First-principles data

amorphous Ga0.7Zr0.3O1.65 on Si was studied in r2SCAN with hybrid band edges (remark: a learned potential made the glass; this method failed its lab check), where its electron barrier from Si into Ga0.7Zr0.3O1.65 equals 0.064 eV and its hole barrier from Si into Ga0.7Zr0.3O1.65 equals 4.121 eV.
Within r2SCAN with HSE06 band edges, a Cu/GaN(10-10) stack (remark: this method failed its lab check) is found to have a Schottky barrier to the conduction band of 1.29 eV and a Schottky barrier to the valence band of 1.87 eV. In the lab, Cu on GaN shows a Schottky barrier for electrons of 1.35 eV (film, 5e+17 carriers per cm³, 298 K, sputtered Cu, corrected for ideality factor 1.2, I-V).
Within r2SCAN+rVV10 with HSE06 band edges, single-layer α-In2Se3 (octahedral In down)/Ru(10-11) (remark: the sheet didn't stay whole; this method failed a lab check: a barrier's change between two contacts, against spectra) is found to have a Schottky barrier to the conduction band of -0.228 eV and a Schottky barrier to the valence band of 1.766 eV.
an IrSn/ZnO(0001) stack was studied in r2SCAN with HSE06 band edges (remark: this method failed its lab check), where its Schottky barrier to the conduction band equals 0.17 eV and its Schottky barrier to the valence band equals 2.32 eV.
Within r2SCAN with HSE06 band edges, a MgIn/InGaAs2(001) stack (remark: this method failed its lab check) is found to have a Schottky barrier to the conduction band of -0.53 eV and a Schottky barrier to the valence band of 1.05 eV.
Within r2SCAN+rVV10 with HSE06 band edges, a tetragonal RuO2(100) contact to rhombohedral KTbS2(10-14) (remark: this method failed a lab check: a barrier's change between two metals on one substrate; 4f levels left out) is found to have a Schottky barrier to the conduction band of 2.24 eV and a Schottky barrier to the valence band of 0.90 eV.
an YPt3/InAlP2(001) stack was studied in r2SCAN with HSE06 band edges (remark: this method failed its lab check), where its Schottky barrier to the conduction band equals 0.94 eV and its Schottky barrier to the valence band equals 1.29 eV.
Within r2SCAN with HSE06 band edges, a Ni2B/Si(100) stack (remark: this method failed its lab check) is found to have a Schottky barrier to the conduction band of 0.55 eV and a Schottky barrier to the valence band of 0.57 eV.
a film of Ba(110) on GaN(11−20) was studied in r2SCAN+rVV10 with HSE06 band edges, where its Schottky barrier to the conduction band equals 1.01 eV.
a cubic Ag(100) contact to tetragonal BaHfN2(001) was studied in r2SCAN+rVV10 with HSE06 band edges (remark: this method failed a lab check: a barrier's change between two metals on one substrate), where its Schottky barrier to the conduction band equals 1.06 eV and its Schottky barrier to the valence band equals 1.08 eV.
a monoclinic NbSb2(20-1) contact to trigonal BaMg2Sb2(10-11) was studied in r2SCAN+rVV10 with HSE06 band edges (remark: this method failed a lab check: a barrier's change between two metals on one substrate), where its Schottky barrier to the conduction band equals 0.95 eV and its Schottky barrier to the valence band equals 0.21 eV.
Within r2SCAN+rVV10 with HSE06 band edges, In(101) on Al2O3(11−20) (corundum structure) is found to have a Schottky barrier to the conduction band of 2.93 eV.
Eu on InAlAs2(110) was studied in r2SCAN with HSE06 band edges (remark: this method failed a lab check: a barrier's change between two contacts on one III–V crystal; this method failed a lab check: a barrier's change between two nitrides or other such compounds on Si or Ge), where its Schottky barrier to the conduction band equals 0.52 eV and its Schottky barrier to the valence band equals 0.84 eV.
CuPd(110) on Sr2TiO4(001) (K2NiF4 structure) was studied in r2SCAN+rVV10 with HSE06 band edges, where its Schottky barrier to the conduction band equals 1.39 eV.
a film of Pt3Sn(111) on SrHfO3(001) was studied in r2SCAN+rVV10 with HSE06 band edges, where its Schottky barrier to the conduction band equals 2.73 eV.
a cubic ZrRu(110) contact to tetragonal K2HgO2(001) was studied in r2SCAN+rVV10 with HSE06 band edges (remark: this method failed a lab check: a barrier's change between two metals on one substrate), where its Schottky barrier to the conduction band equals 1.27 eV and its Schottky barrier to the valence band equals 2.02 eV.